Formula  Symmetry  Case  Functional  Remark  Result
zinc-blende GaP  F-43m  Zn on Ga's site next to a vacancy of P, in its lowest form at each charge  HSE06 hybrid DFT  not checked against measurements  ΔE$_f$ (q = +2, E$_F$ = E$_{VBM}$) at a hydrostatic volume change ΔV/V$_0$ = -1.5% 146 meV; ΔE$_f$ (q = +2, E$_F$ = E$_{VBM}$) at a hydrostatic volume change ΔV/V$_0$ = +1.5% -150 meV; strain-induced change in formation energy of the defect in charge state +2 with the Fermi level at the valence band maximum, most favourable orientation, (001) biaxial strain of -2% 338 meV; strain-induced change in formation energy of the defect in charge state +2 with the Fermi level at the valence band maximum, most favourable orientation, (001) biaxial strain of +2% 7 meV; formation energy at -1% strain under [110] uniaxial stress relative to the unstrained crystal, charge state +2, energetically most favourable orientation, Fermi level at the valence band maximum 159 meV; formation energy at +1% strain under [110] uniaxial stress relative to the unstrained crystal, charge state +2, energetically most favourable orientation, Fermi level at the valence band maximum -3 meV
alpha-cristobalite SiO$_2$ (101) surface carrying 4.9 × 10¹⁴ single silanols/cm²  -  gain peak (mostly the O-H stretch of OH bonded to Hf; the lower in wavenumber of 2 such) in the infrared difference spectrum (after less before, reacting groups only, field normal to the surface, 20 cm-1 line width) of the step O-HfCl2(OH)* + H2O → O-HfCl(OH)2* + HCl (earlier: HfCl4 binds at O-H and loses Cl as HCl, then H2O replaces the grafted group's Cl with OH, releasing HCl), 1.6 nm² cell  r2SCAN+rVV10  not checked against measurements; the product may have lower forms  IR intensity gain per cell, expressed as a single line of equal peak height 4.2 km/mol
amorphous In$_2$O$_3$ (a-In$_2$O$_3$)  -  O atom (bonded to 4 In; 3.55 Å from the defect) at interstitial H (charge -1; as a hydroxyl; nearest metals In at 2.3 Å, In at 2.7 Å, In at 2.7 Å, In at 2.8 Å and In at 3.1 Å)  LAK on r2SCAN geometries  such values missed their lab check; a learned potential made the glass; it may ionize in a larger cell; metals trap two of the electrons, and in HSE06 such forms are almost never as stable as charge +1; includes a lasting rearrangement of the glass  ¹⁷O NMR quadrupolar coupling parameter C_Q -2.25 MHz
aluminum nitride  P6$_3$mc, hexagonal  Al knock-on, wurtzite structure, bonded to 4 N, 192-atom cell at 0 K, kicked about 3° off [000-1], 69° from pointing at a bonded neighbour, on a line that passes 0.2 Å from the N atom 3.1 Å ahead, one trajectory after a recoil of 106 eV  r2SCAN molecular dynamics  -  time to peak potential energy 66.4 fs; distance of the primary knock-on atom (PKA) from its initial position when the potential energy is highest 4.62 Å; minimum Al–Al distance reached in the cell 1.77 Å; minimum Al–N pair separation r$_{min}$ attained in the simulation box 0.95 Å; minimum N–N distance reached in the cell 1.34 Å
wurtzite Al$_{0.75}$Sc$_{0.25}$N alloyed with Mg and Zr at 2.08% and 2.08% of the cation sites, respectively  -  stress-free, one quasi-random Al34Sc12ZrMgN48 cell, uniform polarization reversal through the layered hexagonal structure  r2SCAN+rVV10  this method missed its lab check; real films switch at far lower fields  theoretical intrinsic coercivity from the steepest slope of the polarization-reversal path, forward 16.1 MV/cm; intrinsic coercive field from the maximum slope of the switching path, backward 15.1 MV/cm
the reaction CH3CH* → CH2CH* + H* on Ir(100)  -  -  harmonic transition-state theory on r2SCAN+rVV10//rev-vdW-DF2  the same calculation in rev-vdW-DF2 missed its lab check on barriers  log10(k$_1$/s⁻¹), forward step, T = 200 °C 8.4; log10(k$_1$/s⁻¹), forward step, T = 300 °C 9.2; log10(k$_1$/s⁻¹), forward step, T = 400 °C 9.7; log10 of the reverse rate constant in s⁻¹ at 300 °C, per site at unit coverages 2.2
lithium and hafnium co-doped zinc blende AlN, 4.17 at.% Li and 8.33 at.% Hf on the cation sublattice  -  stress-free, one quasi-random Al42Hf4Li2N48 cell  r2SCAN meta-GGA  not checked against measurements  a-axis lattice parameter 4.428 Å
the reaction Co(tmeda)Cl2* + AlCl3* → Co(tmeda)Cl* + AlCl4* on Al/Co-terminated CoAl(110)  -  tmeda: tetramethylethylenediamine  RPBE//rev-vdW-DF2  may include the slab's own magnetism; the program warned about an electronic state; a lower minimum lies just before the saddle; only an estimate, as no saddle converged; further bonds break past the saddle  activation barrier from reactants adsorbed at infinite separation 0.89 eV
V/RuAl(110) (single adatom, bare surface)  -  -  transition-state theory on rev-vdW-DF2  the same calculation in r2SCAN+rVV10 missed its lab check on barriers; a lower route may have been missed; functionals disagree on its spin  hopping rate per path in the second easiest direction at 25 °C 4.4e-10 s⁻¹; hopping rate per path in the second easiest direction at 100 °C 1.3e-05 s⁻¹; hopping rate per path in the second easiest direction at 250 °C 1.7 s⁻¹; hopping rate per path in the second easiest direction at 400 °C 1200 s⁻¹
aqueous cleavage of the Hf-O bond in Hf(OH)$_3$-OZr(OH)$_3$ (cluster model of doped or mixed HfO$_2$) by HF$_2$⁻  -  3 further explicit waters, etchant at 1 mol/L, a path on which the metal first binds the new group  ωB97M-V/SMD//B3LYP-D4  this method missed its lab check; the change with temperature is unreliable; the metal has fewer neighbors than in many solids, so may react far more easily than its film; the metal may hold too few waters; ωB97M-V's barriers on metals are below measured ones; forms with a further bridge, which can be much lower, were left out  log10 of the Eyring rate constant per bond (s⁻¹) at 80 °C and 1 M etchant 4.7
ferroelectric LiNbO3  R3c  Fe on Li's site  r2SCAN meta-GGA  this charge state isn't settled  minimum Fe–O interatomic distance in charge state +5 1.82 Å; Fe displacement from the ideal lattice site, charge state +5 0.21 Å
the first transition state in the aqueous cleavage of the Si-Si bond of SiF3-SiH3 (a cluster model of silicon) by HF with H3O⁺  -  3 further explicit waters, etchant at 1 mol/L, its parts already together, associative path; at this point: Si-F forms and H transfer  ωB97M-V/SMD//B3LYP-D4  -  Si(central)–Si(leaving) Wiberg index 0.93; intrinsic atomic orbital partial charge on the central silicon atom 1.66 e; IAO charge q(Si) of the leaving atom 0.34 e; WBI(Si–F, forming) 0.18
CoSi$_2$(001)/Pca2_1-Hf$_{0.5}$Zr$_{0.5}$O$_2$(001)/CoSi$_2$(001) junction in short circuit with Si termination of both electrodes  -  8 cation planes thick, ordered alloy, fluorite-type CoSi2 strained to fit the film, abrupt single-domain model, polarization counted from cubic fluorite, with 1/2 F added for each outermost cation at its top interface, polarized away from the top interface  PBEsol on r2SCAN+rVV10 geometries  not checked against measurements; the electrode is strained by up to 5.1%; an electrode reconstructed  internal electric field along the film normal (positive along the polarization) 0.3 MV/cm
C-type yttria  -  vacancy–Si complex ($\mathrm{Vac_{O}}$–$\mathrm{Si_{Y}}$), charge 0, spin 1/2, on the Y site with 6 O at a mean 2.28 Å, about C1 symmetry, nucleus: O with 4 Y at 2.24 to 2.31 Å, 3.48 Å from the atom with the most spin  PBEsol on HSE06 geometries  this charge is never the stable one  isotropic part of the ¹⁷O hyperfine tensor -8.57 MHz; ¹⁷O dipolar hyperfine coupling T (A∥ = a$_{iso}$ + 2T) -2.67 MHz; oxygen-17 quadrupole coupling constant (QCC) -0.75 MHz; Voronoi spin population of the atom 0.034 electrons
wz-ZnO with a cation-site Be concentration of 25%  -  (0001) film at +2% biaxial strain, one quasi-random Zn36Be12O48 cell, lowest unconstrained path found for polarization reversal in 48 formula units  DFT (PBEsol)  not checked against measurements  ferroelectric switching barrier 44.3 meV per formula unit
an N dangling bond (backed by three Ga) with added F near the interface of HfO2 on GaN(0001)  -  1.2 Å into the GaN from interface 2, the N face, (000-1), of GaN against HfO2  HSE06 hybrid DFT  one site in one model; the site was built around H, so may be tight; a lower structure may be missing; the passivant doesn't stay bonded at the defect; the defect moves or rebonds away from this site; its depth differs with its charge; not checked against measurements  E$_b$ (positive = bound) vs. F_i at 5.1 Å depth in GaN, E$_F$ = (E$_V$ + E$_C$)/2 of GaN 2.49 eV; energy to release F into an interstitial site 5.1 Å into GaN, Fermi level at the GaN conduction-band minimum 2.49 eV